Calculated properties

When CdSbS2Br (C2/m, no. 12) is calculated with r2SCAN, the electron mass (along b) is 0.19 m_e, the electron mass (at 5° from the normal to the ab plane) is 1.0 m_e and the electron mass (at 5° from a) is 4.0 m_e.
We ran r2SCAN on ZrB (Pnma, no. 62) and found that its volume is 14 Å³/atom.
When BaLaAu2Sn2 (P-3m1, no. 164) is calculated with r2SCAN (remark: metallic, and in good metals electrons carry most of the heat), the bulk over shear modulus is 2.08, the longitudinal sound speed is 3.25 km/s, the transverse sound speed is 1.76 km/s, the mean sound speed is 1.96 km/s, the Debye temperature is 190 K and the minimum lattice thermal conductivity is 0.40 W/(m K).
We ran r2SCAN on MgAlTiS4 (Imma, no. 74) and found that its volume is 20 Å³/atom.
We ran r2SCAN on Nb2VSi2 (P4/mbm, no. 127) and found that its net moment is 0.2 μB/atom.
We ran r2SCAN on AlSn4 (P2/c, no. 13) and found that its energy of formation is 0.2 eV/atom.
We ran r2SCAN on CaCu(SeO3)2 (C2/c) and found that its hole mass (along b) is 25 m_e.
We ran r2SCAN+U on FrU(PO4)2 (P-3m1, no. 164) and found that its nearest neighbours (P–O) is 1.48 Å, its nearest neighbours (U–O) is 2.14 Å and its nearest neighbours (Fr–O) is 3.37 Å.
We ran r2SCAN on Sc7As2Te2 (Imm2, no. 44) and found that its bulk modulus is 79 GPa.
We ran r2SCAN+U on AgMnRhCl6 (P-31c, no. 163) and found that its nearest neighbours (Rh–Cl) is 2.36 Å, its nearest neighbours (Mn–Cl) is 2.53 Å and its nearest neighbours (Ag–Cl) is 2.74 Å.
We ran r2SCAN shifted to the HSE06 gap on Li5SbO4 (P2_1/m, no. 11) and found that its onset of direct absorption at 1 per μm is 4.43 eV, its calculated onset above band gap is 0.34 eV, its onset of direct absorption at 10 per μm is 4.56 eV, its direct absorption at 589 nm is 0.00 per μm and its efficiency of an ideal solar cell 0.5 μm thick by direct absorption is 0.0 %.
When Rb2Sn2SeS2 (C2/m) is calculated with r2SCAN + spin-orbit coupling, the valence spin splitting is 0.00 meV, the valence spin splitting coefficient α is 0.00 eV Å, the conduction spin splitting is 0.00 meV and the conduction spin splitting coefficient α is 0.00 eV Å.
When Ag6TaVSe8 (P-4m2, no. 115) is calculated with r2SCAN+rVV10, the bulk modulus is 24 GPa.
We ran r2SCAN+U+rVV10 on K3Tl3MnBr8 (R-3m) and found that its hole mass (in the ab plane) is 2.2 m_e and its hole mass (along c) is 0.59 m_e.
We ran HSE06 on Tl2BiPuS4 (P2/m) and found that its calculated band gap is 1.6 eV.
We ran HSE06 on CaCu2SiS4 (I-42m, no. 121) and found that its calculated least direct gap is 3.23 eV and its calculated band gap with spin-orbit coupling is 3.04 eV.